Computed values

formula & space group & theory & result \\
\hline
rhombohedral lanthanum nickel manganite & R$\bar{3}$, rhombohedral & r²SCAN+U & electron effective mass in the lightest direction 1.12 mₑ; heaviest principal electron mass 1.40 mₑ; electron effective mass for density of states calculations 1.85 mₑ; CB to CB+1 separation ΔE at the CBM k-point 1.44 eV; minimum CB to CB+1 separation ΔE$_{min}$ around the CBM 1.19 eV; energy of the lowest opposite-spin conduction state above the conduction band minimum 1.02 eV \\
Ba$_2$AcBiO$_6$ & I4/m, tetragonal & r²SCAN & electron effective mass in the lightest direction 0.47 mₑ; heaviest principal electron mass 0.51 mₑ; electron effective mass for density of states calculations 0.76 mₑ; CB to CB+1 separation ΔE at the CBM k-point 3.48 eV; minimum CB to CB+1 separation ΔE$_{min}$ around the CBM 3.30 eV; smallest principal effective mass of holes 1.04 mₑ \\
CaBiO2Br & I4mm & r²SCAN+rVV10 & electron effective mass in the lightest direction 0.29 mₑ; heaviest principal electron mass 1.51 mₑ; electron effective mass for density of states calculations 0.50 mₑ; CB to CB+1 separation ΔE at the CBM k-point 3.42 eV; minimum CB to CB+1 separation ΔE$_{min}$ around the CBM 3.30 eV; smallest principal effective mass of holes 1.97 mₑ \\
KBiTe$_2$ & R$\bar{3}$m, rhombohedral & a calculation of effective masses (r²SCAN on HSE06's structure, without spin-orbit coupling) & electron effective mass in the lightest direction 0.13 mₑ; heaviest principal electron mass 1.65 mₑ; electron effective mass for density of states calculations 0.28 mₑ; CB to CB+1 separation ΔE at the CBM k-point 0.83 eV; minimum CB to CB+1 separation ΔE$_{min}$ around the CBM 0.75 eV; energy of the lowest opposite-spin conduction state above the conduction band minimum 0.00 eV \\
HgCdSe$_2$ & C2/c, monoclinic & r²SCAN+rVV10 & electron effective mass in the lightest direction 0.22 mₑ; heaviest principal electron mass 0.43 mₑ; electron effective mass for density of states calculations 0.35 mₑ; CB to CB+1 separation ΔE at the CBM k-point 1.79 eV; minimum CB to CB+1 separation ΔE$_{min}$ around the CBM 1.41 eV; energy of the lowest opposite-spin conduction state above the conduction band minimum 0.00 eV \\